- Si dangling bond (backed by three O) with added NH2 near the interface of SiO2 on the polar faces of 4H-SiC, 4.6 Å into the amorphous SiO2 from interface 1, the Si face (0001) of 4H-SiC against SiO2: r2SCAN (remark: one site in one model; shallow levels aren't counted; a lower structure may be missing) stable charge state across the 4H-SiC band gap 0.00 e